First-principles data

HSE06 run on monoclinic ZrO2 (space group P21/c), N on O's site next to Ta on Zr's site, charge +1, spin 1/2, on the O site with 3 Zr at a mean 2.09 Å, about C1 symmetry, nucleus: Zr with 6 O at 2.06 to 2.25 Å and 1 N at 2.18 Å, 2.18 Å from the atom with the most spin (remark: hardly checked against measurements for such a metal; this charge is never the stable one; the isotropic part is numerically unsure by about 3 MHz; the isotropic part lacks core polarization) finished: A(⁹¹Zr) principal value (smallest in magnitude) = 9.55 MHz, intermediate-magnitude principal value of the ⁹¹Zr hyperfine tensor = 13.3 MHz, ⁹¹Zr principal hyperfine coupling constant of largest magnitude = 14.0 MHz